DFT results

MgAg2GeO4 [I-4], Au substituting for Mg, 1 in 4 by hybrid DFT (HSE06) (remark: doubtful) => calculated largest spacing between adjacent energy levels near the Fermi level 1.119 eV
OsClBr3 [Cc], neutral Cl-on-Br antisite (site 2 of 3), 30-atom cell by hybrid DFT (HSE06) => calculated largest spacing between adjacent energy levels near the Fermi level 0.926 eV, calculated occupied-unoccupied gap 0.926 eV, net spin magnetisation per cell 12 μ_B, maximum local spin moment 1.516 μ_B
Cd5ZnTe6 [R3], sulfur-on-tellurium substitution (site 4 of 4), 1 in 12 by DFT (r2SCAN) => calculated largest spacing between adjacent energy levels near the Fermi level 1.201 eV, calculated occupied-unoccupied gap 1.201 eV
MgSc2VO6 [P1], neutral Ar interstitial, 30-atom cell by PBEsol0 => calculated largest spacing between adjacent energy levels near the Fermi level 3.479 eV, calculated occupied-unoccupied gap 3.479 eV, net spin magnetisation per cell 3 μ_B, maximum local spin moment 0.821 μ_B